We ran r²SCAN + Boltzmann transport with a constant mean free path on LaIrSi (P213) (r2SCAN structure) (remark: this method missed its lab check) and found that its ordinary RH at 295 K (low-field limit, negative if electron-like) is 8.51 ×10⁻¹⁰ m³/C.

When YPtGe (Pnma) (r2SCAN cell and atomic positions, with c > a > b) is calculated with PBEsol + Boltzmann transport with a constant relaxation time (remark: the same calculation in r2SCAN missed its lab check on Hall coefficients for a constant mean free path; a component's sign depends on the scattering that is assumed; so anisotropic that a polycrystal's value can lie far from the mean), the 295 K ordinary Hall coeff. (low field, B along a, − for electrons, + for holes) is 7.38 ×10⁻¹⁰ m³/C, the initial slope dρ_H/dB of the ordinary Hall resistivity for B ∥ b at 295 K (negative if electron-like) is 0.931 ×10⁻¹⁰ m³/C, the low-field ordinary RH (295 K, H ∥ c) is 3.56 ×10⁻¹⁰ m³/C and the ordinary RH at 295 K (low-field limit, directional average, negative if electron-like) is 3.96 ×10⁻¹⁰ m³/C.

We ran PBEsol + Boltzmann transport with a constant mean free path on Li₂MgTl (Fm3̄m) (r2SCAN lattice parameters and atomic positions) (remark: the same calculation in r2SCAN missed its lab check) and found that its ordinary RH at 295 K (low-field limit, negative if electron-like) is 0.707 ×10⁻¹⁰ m³/C.

We ran PBEsol + Boltzmann transport with a constant relaxation time on ScNiB₄ (Pbam) (after r2SCAN structural relaxation, unit cell with c < a < b) (remark: the same calculation in r2SCAN missed its lab check on Hall coefficients for a constant mean free path; the mean Hall coefficient's sign depends on the scattering that is assumed; so anisotropic that a polycrystal's value can lie far from the mean) and found that its 295 K ordinary Hall coeff. (low field, B along a, − for electrons, + for holes) is 0.450 ×10⁻¹⁰ m³/C, its initial slope dρ_H/dB of the ordinary Hall resistivity for B ∥ b at 295 K (negative if electron-like) is -0.809 ×10⁻¹⁰ m³/C, its low-field ordinary RH (295 K, H ∥ c) is 4.39 ×10⁻¹⁰ m³/C and its ordinary RH at 295 K (low-field limit, directional average, negative if electron-like) is 1.34 ×10⁻¹⁰ m³/C.

When Zr3In (Pm-3m) (r2SCAN structure) is calculated with r²SCAN + Boltzmann transport with a constant mean free path (remark: this method missed its lab check), the ordinary RH at 295 K (low-field limit, negative if electron-like) is 3.67 ×10⁻¹⁰ m³/C.

We ran r²SCAN + SOC + Boltzmann transport with a constant mean free path on CaRu₂Ge₂ (I4/mmm) (r2SCAN lattice parameters and atomic positions) (remark: the same calculation in r2SCAN missed its lab check; so anisotropic that a polycrystal's value can lie far from the mean) and found that its 295 K ordinary Hall coeff. (low field, B along a, − for electrons, + for holes) is -12.9 ×10⁻¹⁰ m³/C, its low-field ordinary RH (295 K, H ∥ c) is 1.99 ×10⁻¹⁰ m³/C and its ordinary RH at 295 K (low-field limit, directional average, negative if electron-like) is -7.93 ×10⁻¹⁰ m³/C.

We ran HSE06 + Boltzmann transport with a constant relaxation time on Lu3Ir3Ga8 (Immm) (r2SCAN structure, axes a < b < c) (remark: the same calculation in r2SCAN missed its lab check on Hall coefficients for a constant mean free path; the mean Hall coefficient's sign depends on the scattering that is assumed; so anisotropic that a polycrystal's value can lie far from the mean) and found that its 295 K ordinary Hall coeff. (low field, B along a, − for electrons, + for holes) is -7.18 ×10⁻¹⁰ m³/C, its initial slope dρ_H/dB of the ordinary Hall resistivity for B ∥ b at 295 K (negative if electron-like) is -2.27 ×10⁻¹⁰ m³/C, its low-field ordinary RH (295 K, H ∥ c) is -0.251 ×10⁻¹⁰ m³/C and its ordinary RH at 295 K (low-field limit, directional average, negative if electron-like) is -3.23 ×10⁻¹⁰ m³/C.

We ran PBEsol + Boltzmann transport with a constant relaxation time on Ba₅Ga₅Sn (P6̄m2) (r2SCAN lattice parameters and atomic positions) (remark: the same calculation in r2SCAN missed its lab check on Hall coefficients for a constant mean free path; may not be converged) and found that its 295 K ordinary Hall coeff. (low field, B along a, − for electrons, + for holes) is 12.8 ×10⁻¹⁰ m³/C, its low-field ordinary RH (295 K, H ∥ c) is -11.8 ×10⁻¹⁰ m³/C and its ordinary RH at 295 K (low-field limit, directional average, negative if electron-like) is 4.58 ×10⁻¹⁰ m³/C.

We ran PBEsol + Boltzmann transport with a constant mean free path on Hf₅Si₃ (P6₃/mcm) (r2SCAN lattice parameters and atomic positions) (remark: the same calculation in r2SCAN missed its lab check; the mean Hall coefficient's sign depends on the scattering that is assumed) and found that its 295 K ordinary Hall coeff. (low field, B along a, − for electrons, + for holes) is -1.54 ×10⁻¹⁰ m³/C, its low-field ordinary RH (295 K, H ∥ c) is -1.03 ×10⁻¹⁰ m³/C and its ordinary RH at 295 K (low-field limit, directional average, negative if electron-like) is -1.37 ×10⁻¹⁰ m³/C.

We ran PBEsol + Boltzmann transport with a constant relaxation time on KCu₄As₂ (R3̄m) (r2SCAN lattice parameters and atomic positions) (remark: the same calculation in r2SCAN missed its lab check on Hall coefficients for a constant mean free path; the mean Hall coefficient's sign depends on the scattering that is assumed; so anisotropic that a polycrystal's value can lie far from the mean; numerically unsure, as it hardly conducts in one direction) and found that its 295 K ordinary Hall coeff. (low field, B along a, − for electrons, + for holes) is -0.970 ×10⁻¹⁰ m³/C, its low-field ordinary RH (295 K, H ∥ c) is 3.33 ×10⁻¹⁰ m³/C and its ordinary RH at 295 K (low-field limit, directional average, negative if electron-like) is 0.465 ×10⁻¹⁰ m³/C.

We ran r²SCAN + SOC + Boltzmann transport with a constant mean free path on CaCu5-type LaCu₅ (r2SCAN lattice parameters and atomic positions) (remark: the same calculation in r2SCAN missed its lab check; a component's sign depends on the scattering that is assumed; so anisotropic that a polycrystal's value can lie far from the mean) and found that its 295 K ordinary Hall coeff. (low field, B along a, − for electrons, + for holes) is -0.725 ×10⁻¹⁰ m³/C, its low-field ordinary RH (295 K, H ∥ c) is -7.86 ×10⁻¹⁰ m³/C and its ordinary RH at 295 K (low-field limit, directional average, negative if electron-like) is -3.10 ×10⁻¹⁰ m³/C.

We ran PBEsol + Boltzmann transport with a constant relaxation time on silver orthoborate (R32) (r2SCAN lattice parameters and atomic positions) (remark: the same calculation in r2SCAN missed its lab check on Hall coefficients for a constant mean free path; the lattice has imaginary phonons at 295 K in one or more functionals; a component's sign depends on the scattering that is assumed) and found that its 295 K ordinary Hall coeff. (low field, B along a, − for electrons, + for holes) is -60.5 ×10⁻¹⁰ m³/C, its low-field ordinary RH (295 K, H ∥ c) is -85.7 ×10⁻¹⁰ m³/C and its ordinary RH at 295 K (low-field limit, directional average, negative if electron-like) is -68.9 ×10⁻¹⁰ m³/C.

When CaGaSn (P6₃/mmc) (r2SCAN lattice parameters and atomic positions) is calculated with HSE06 + Boltzmann transport with a constant relaxation time (remark: the same calculation in r2SCAN missed its lab check on Hall coefficients for a constant mean free path; a component's sign depends on the scattering that is assumed), the 295 K ordinary Hall coeff. (low field, B along a, − for electrons, + for holes) is -9.25 ×10⁻¹⁰ m³/C, the low-field ordinary RH (295 K, H ∥ c) is 1.81 ×10⁻¹⁰ m³/C and the ordinary RH at 295 K (low-field limit, directional average, negative if electron-like) is -5.57 ×10⁻¹⁰ m³/C.

When NaIrO3 (Cmcm) (r2SCAN structure, axes a < c < b) is calculated with HSE06 + Boltzmann transport with a constant mean free path (remark: the same calculation in r2SCAN missed its lab check; so anisotropic that a polycrystal's value can lie far from the mean; numerically unsure, as it hardly conducts in one direction), the 295 K ordinary Hall coeff. (low field, B along a, − for electrons, + for holes) is -10.5 ×10⁻¹⁰ m³/C, the initial slope dρ_H/dB of the ordinary Hall resistivity for B ∥ b at 295 K (negative if electron-like) is -1.63 ×10⁻¹⁰ m³/C, the low-field ordinary RH (295 K, H ∥ c) is 0.720 ×10⁻¹⁰ m³/C and the ordinary RH at 295 K (low-field limit, directional average, negative if electron-like) is -3.80 ×10⁻¹⁰ m³/C.

We ran r²SCAN + Boltzmann transport with a constant mean free path on LiCu₂Sn (P6₃/mmc) (r2SCAN lattice parameters and atomic positions) (remark: this method missed its lab check) and found that its 295 K ordinary Hall coeff. (low field, B along a, − for electrons, + for holes) is 2.12 ×10⁻¹⁰ m³/C, its low-field ordinary RH (295 K, H ∥ c) is 3.21 ×10⁻¹⁰ m³/C and its ordinary RH at 295 K (low-field limit, directional average, negative if electron-like) is 2.48 ×10⁻¹⁰ m³/C.

When rock-salt zirconium carbide (Fm3̄m) (r2SCAN lattice parameters and atomic positions) is calculated with PBEsol + Boltzmann transport with a constant mean free path (remark: the same calculation in r2SCAN missed its lab check; the mean Hall coefficient's sign depends on the scattering that is assumed), the ordinary RH at 295 K (low-field limit, negative if electron-like) is -4.08 ×10⁻¹⁰ m³/C.

We ran r²SCAN + SOC + Boltzmann transport with a constant mean free path on La₄C₅Cl₂ (C2/m) (r2SCAN-optimized geometry with lattice parameters b < c < a) (remark: the same calculation in r2SCAN missed its lab check) and found that its ordinary RH at 295 K (low-field limit, directional average, negative if electron-like) is -4.16 ×10⁻¹⁰ m³/C.

We ran PBEsol + Boltzmann transport with a constant relaxation time on La₃ZrSb₅ (P6₃/mcm) (r2SCAN lattice parameters and atomic positions) (remark: the same calculation in r2SCAN missed its lab check on Hall coefficients for a constant mean free path; without dispersion, so weakly bound layers or chains may lie too far apart; may not be converged; so anisotropic that a polycrystal's value can lie far from the mean) and found that its 295 K ordinary Hall coeff. (low field, B along a, − for electrons, + for holes) is 10.2 ×10⁻¹⁰ m³/C, its low-field ordinary RH (295 K, H ∥ c) is -8.88 ×10⁻¹⁰ m³/C and its ordinary RH at 295 K (low-field limit, directional average, negative if electron-like) is 3.81 ×10⁻¹⁰ m³/C.

When BaCuBi (P6₃/mmc) (r2SCAN lattice parameters and atomic positions) is calculated with PBEsol + Boltzmann transport with a constant relaxation time (remark: the same calculation in r2SCAN missed its lab check on Hall coefficients for a constant mean free path; without dispersion, so weakly bound layers or chains may lie too far apart; its Fermi surface is small, so slight doping could change this greatly; it has a gap, or nearly one, in some functional, so may be no metal; so anisotropic that a polycrystal's value can lie far from the mean), the 295 K ordinary Hall coeff. (low field, B along a, − for electrons, + for holes) is 300 ×10⁻¹⁰ m³/C, the low-field ordinary RH (295 K, H ∥ c) is 688 ×10⁻¹⁰ m³/C and the ordinary RH at 295 K (low-field limit, directional average, negative if electron-like) is 429 ×10⁻¹⁰ m³/C.

When beta-YAl3 (R-3m) (r2SCAN structure) is calculated with r²SCAN + SOC + Boltzmann transport with a constant relaxation time (remark: the same calculation in r2SCAN missed its lab check on Hall coefficients for a constant mean free path; the mean Hall coefficient's sign depends on the scattering that is assumed), the 295 K ordinary Hall coeff. (low field, B along a, − for electrons, + for holes) is -0.794 ×10⁻¹⁰ m³/C, the low-field ordinary RH (295 K, H ∥ c) is -7.61 ×10⁻¹⁰ m³/C and the ordinary RH at 295 K (low-field limit, directional average, negative if electron-like) is -3.07 ×10⁻¹⁰ m³/C.

We ran PBEsol + Boltzmann transport with a constant relaxation time on KNb₄O₅F (P4/mmm) (r2SCAN lattice parameters and atomic positions) (remark: the same calculation in r2SCAN missed its lab check on Hall coefficients for a constant mean free path; a component's sign depends on the scattering that is assumed; so anisotropic that a polycrystal's value can lie far from the mean) and found that its 295 K ordinary Hall coeff. (low field, B along a, − for electrons, + for holes) is -6.84 ×10⁻¹⁰ m³/C, its low-field ordinary RH (295 K, H ∥ c) is 0.811 ×10⁻¹⁰ m³/C and its ordinary RH at 295 K (low-field limit, directional average, negative if electron-like) is -4.29 ×10⁻¹⁰ m³/C.

We ran r²SCAN + SOC + Boltzmann transport with a constant relaxation time on LaNiIn (P-62m) (r2SCAN structure) (remark: the same calculation in r2SCAN missed its lab check on Hall coefficients for a constant mean free path; so anisotropic that a polycrystal's value can lie far from the mean) and found that its 295 K ordinary Hall coeff. (low field, B along a, − for electrons, + for holes) is 3.61 ×10⁻¹⁰ m³/C, its low-field ordinary RH (295 K, H ∥ c) is 7.70 ×10⁻¹⁰ m³/C and its ordinary RH at 295 K (low-field limit, directional average, negative if electron-like) is 4.97 ×10⁻¹⁰ m³/C.

When CaAuBi (P6₃mc) (r2SCAN lattice parameters and atomic positions) is calculated with PBEsol + Boltzmann transport with a constant relaxation time (remark: the same calculation in r2SCAN missed its lab check on Hall coefficients for a constant mean free path; without dispersion, so weakly bound layers or chains may lie too far apart; the mean Hall coefficient's sign depends on the scattering that is assumed; so anisotropic that a polycrystal's value can lie far from the mean), the 295 K ordinary Hall coeff. (low field, B along a, − for electrons, + for holes) is -0.352 ×10⁻¹⁰ m³/C, the low-field ordinary RH (295 K, H ∥ c) is -79.8 ×10⁻¹⁰ m³/C and the ordinary RH at 295 K (low-field limit, directional average, negative if electron-like) is -26.8 ×10⁻¹⁰ m³/C.

We ran HSE06 + Boltzmann transport with a constant relaxation time on alpha-pentatantalum trisilicide (I4/mcm) (r2SCAN lattice parameters and atomic positions) (remark: the same calculation in r2SCAN missed its lab check on Hall coefficients for a constant mean free path) and found that its 295 K ordinary Hall coeff. (low field, B along a, − for electrons, + for holes) is -4.29 ×10⁻¹⁰ m³/C, its low-field ordinary RH (295 K, H ∥ c) is -7.21 ×10⁻¹⁰ m³/C and its ordinary RH at 295 K (low-field limit, directional average, negative if electron-like) is -5.27 ×10⁻¹⁰ m³/C.